{"compound": "CuAu-ordered Ga2SbAs", "space_group": "P-4m2", "system": "electrons", "method": "r2SCAN with spin–orbit coupling", "remark": "The undoped crystal's own electrons and holes change the coefficient by 10 μV/K or more up to 10¹⁸ per cm³ at 600 K and up to 10¹⁹ at 900 K, and the second set's often at heavier doping and lower temperature too. Those values hang on the gap, and on giving electrons and holes the same relaxation time. r2SCAN usually makes a gap too narrow. HSE06 gives these bands a gap of 0.47 eV", "peak thermoelectric power factor per relaxation time at 300 K for a thermopower magnitude of 100 μV/K or more [×10¹⁰ W/(m K² s)]": 3.4, "peak thermoelectric power factor per relaxation time at 600 K for a thermopower magnitude of 100 μV/K or more [×10¹⁰ W/(m K² s)]": 11, "peak thermoelectric power factor per relaxation time at 900 K for a thermopower magnitude of 100 μV/K or more [×10¹⁰ W/(m K² s)]": 27}
{"compound": "PtS", "space_group": "P42/mmc", "system": "holes", "method": "r2SCAN with spin–orbit coupling", "remark": "The undoped crystal's own electrons and holes change the coefficient by 10 μV/K or more up to 10¹⁸ per cm³ at 600 K and up to 10¹⁹ at 900 K, and the second set's often at heavier doping and lower temperature too. Those values, of which some even have their sign reversed, hang on the gap, and on giving electrons and holes the same relaxation time. r2SCAN usually makes a gap too narrow. HSE06 gives these bands a gap of 1.48 eV", "maximum PF/τ at 300 K [×10¹⁰ W/(m K² s)]": 16, "maximum PF/τ at 600 K [×10¹⁰ W/(m K² s)]": 49, "maximum PF/τ at 900 K [×10¹⁰ W/(m K² s)]": 84}